Calculated properties

formula, symmetry, system, method, remark, result, lab value
ordered Zn0.25Hg0.75S, P6_3mc, -, MACE-MPA-0 (machine-learned potential), -, average volume per atom 25 Å^3/atom, -
Hf5RuRh4, -, "(110)-oriented film, about 9 Å thick", HISS, -, electron work function 4.2 eV, -
La2W2O9, P-1, -, DSH, -, calculated max. energy gap near EF 5.745 eV; calculated HOMO-LUMO energy gap ΔEHL 5.745 eV, -
orthorhombic copper zinc silicon selenide, -, -, DD-RSH-CAM, -, calculated max. energy gap near EF 2.162 eV; calculated HOMO-LUMO energy gap ΔEHL 2.162 eV, "band gap 2.2 eV (orthorhombic, wurtzite-derived)"
Ga3NPSb, Imm2, "(100) surface, 5.5 Å film", LDA, -, surface energy per unit area 0.8 J/m^2, -
CaMg5Sn6(010) slab, C2/m, 14.3 Å film, r2SCAN, -, average nearest-neighbor distance 3.101 Å; slab thickness d between the centres of the outermost atoms 12.09 Å; minimum atomic pair distance r_min 3.051 Å, -
Ta3Pt4, I4/mmm, -, WC, -, electronic density of states near the Fermi level (within about 0.2 eV) 0.480 states/eV per atom, -
RaAlO6I, P312, "neutral point defect I_i, 27-atom cell", PBEsol, doubtful: the cell's symmetry or starting geometry may have kept it from a lower structure, total spin magnetic moment of the cell 1 Bohr magnetons; largest on-site spin moment 0.404 Bohr magnetons, -
Rh4CoNi5(100) slab, C2/m, 6.4 Å film, HSE06, "doubtful: the run may have ended in a false, metastable or unconverged electronic or spin state", electronic density of states near the Fermi level (within about 0.2 eV) 0.392 states/eV per atom; spin polarization near the Fermi level -38.93 %, -
MgHfNi4, F-43m, "neutral Mg vacancy, 24-atom cell, from the pure elements", r2SCAN+rVV10, -, formation enthalpy 1.7 eV, -
TaCo, P6_3/mmc, -, PET-OMat-S (machine-learned potential), -, formation energy from the elements -0.2 eV atom⁻¹, -
Mg3Zn4S2Se5, R3m, "neutral point defect S_i, 42-atom cell, from the pure elements", mBEEF, doubtful: it includes the strain energy of another functional's geometry, formation enthalpy 1.4 eV, -
Mg3Ir2Cu, C2/m, "point defect Ag_Ir, 1 in 8", PBEsol, -, substitution energy E_sub 0.1 eV, -
Cd2SnGeP4(100) slab, I-4, 8.7 Å film, PBEsol, -, calculated lowest direct band-gap energy E_dir 0.834 eV, -
LaPd4Hg, F-43m, -, PBEsol, -, electronic density of states near the Fermi level (within about 0.4 eV) 0.411 states/eV per atom, -
La3RhPt2In3, P-62m, -, r2SCAN, -, average volume per atom 24 Å^3/atom, -
Y3Co2Sn3(010) slab, C2/m, 6.5 Å film, r2SCAN, -, calculated bandgap 0.0 eV, -
GaAlSe3, -, "neutral point defect Al_Ga in a sheet, 60-atom cell", r2SCAN+D3(BJ)-ATM, -, IP 6.5 eV, -
BaCu2Al, -, "(10-10)-oriented film, about 7 Å thick (on the ordered crystal's own axes), with Au for the outermost Cu", r2SCAN, doubtful, electronic density of states near the Fermi level (within about 0.2 eV) 0.467 states/eV per atom, -
magnesium tin nitride (MgSnN2), I-42d, -, PBEsol, -, c13 111.7 GPa; c33 173.1 GPa; c44 95.88 GPa; ν_VRH 0.301; polycrystalline P-wave velocity 6.391 km/s; polycrystalline shear wave velocity 3.411 km/s, -
MgCo6GaC2, Fm-3m, "neutral point defect Co_Mg, 40-atom cell, from the pure elements", PBEsol, -, formation enthalpy 1.5 eV, -
TiCuAl6, P4/mmm, "neutral Ti-on-Cu antisite, 32-atom cell", PBEsol, -, electronic density of states near the Fermi level (within about 0.4 eV) 0.498 states/eV per atom, -
ordered InP0.8Sb0.2, Cm, -, SevenNet-0 (machine-learned potential), -, GH 21.26 GPa; Young's modulus (Voigt–Reuss–Hill average) 55.63 GPa; ν_VRH 0.308; Vickers hardness predicted by an empirical model 3.211 GPa; polycrystalline P-wave velocity 3.984 km/s; polycrystalline shear wave velocity 2.099 km/s, -
Fe5Pt2PdNi2(110) slab, P4/mmm, 3.7 Å film, PBEsol, -, net spin moment 1.8 μB/atom, -